Calculated properties

r2SCAN gives the (010) surface of Mg3ZnS4 (space group Pmn21) a γ_surf of 0.55 J/m².